DFT results

Mn$_{3}$Cd$_{2}$O$_{8}$ (C2/m, monoclinic) by HSE06 hybrid DFT => calculated energy band gap 3.01 eV